Simulation summary

BaZnGe (barium zinc germanide) (P6₃/mmc, #194), (101̄2) surface
functional: r²SCAN
r2SCAN energy change on adsorption of H₂ without dissociation: -0.13 eV

Zr-Fe-Ga compound Zr₆FeGa₂ (P6̄2m, #189), (112̄0) surface
functional: r²SCAN
r2SCAN energy change on adsorption of H₂ without dissociation: -0.41 eV

La₃PBr₃ (I4₁32, #214), (110) surface
functional: r²SCAN
r2SCAN energy change on adsorption of H₂ without dissociation: -0.23 eV

CaIn₅O₈ (calcium indium oxide) (F4̄3m, #216), (100) surface
functional: r²SCAN
r2SCAN energy change on adsorption of H₂ without dissociation: -0.06 eV

beryllium diphosphide (BeP₂) (C2/c, #15), (111̄) surface
functional: r²SCAN
r2SCAN energy change on adsorption of H₂ without dissociation: -0.18 eV

Mg₃SeS₂ (Cc, #9), (010) surface
functional: r²SCAN
r2SCAN energy change on adsorption of H₂ without dissociation: -0.14 eV

FeB-type lanthanum monosilicide (Pnma, #62), (210) surface
functional: r²SCAN
r2SCAN energy change on adsorption of H₂ without dissociation: -0.16 eV

beta-zirconium monosilicide (Cmcm, #63), (111) surface
functional: r²SCAN
r2SCAN energy change on adsorption of H₂ without dissociation: -0.35 eV